tetragonal CuAgCoBr4 (I-4)
functional: CHGNet 0.3.0 (machine-learned potential)
remark: without LO-TO splitting
ω_max(Γ): 155 1/cm